DFT results

Q: What does r²SCAN, at 300 K with vibrations give for Sc3TiO6 (Ia-3)?
A: The volume at 300 K with vibrations by r2SCAN is 11.77 Å³ per atom.

Q: What does r²SCAN, at 300 K with vibrations give for Zr3AlN (Cmcm)?
A: The volume at 300 K with vibrations by r2SCAN is 17.63 Å³ per atom.